DFT results

With DFT (r2SCAN), we obtain for InO (indium monoxide) (space group I4/mmm, No. 139) ((001) biaxial strain, ε∥ = +2%, ε⊥ = 0) an E_strained − E_unstrained of 9.273 meV per atom and a mean in-plane stress σ∥ (positive = tensile) of 4.211 GPa. With DFT-PBEsol, we obtain for Ag2SnPbBr6 (space group Cm) (+2% biaxial strain in the (001) plane) an E_strained − E_unstrained of 1.693 meV per atom and a mean in-plane stress σ∥ (positive = tensile) of 0.357 GPa.